DFT results

compound  theory  G_VRH [GPa]  E_Hill [GPa]  elastic stiffness coefficient c11 [GPa]  elastic stiffness coefficient c12 [GPa]  elastic stiffness coefficient c13 [GPa]  elastic stiffness coefficient c33 [GPa]
chalcopyrite MgGeAs₂  DFT-r2SCAN  29.46  75.98  92.61  44.29  48.79  74.71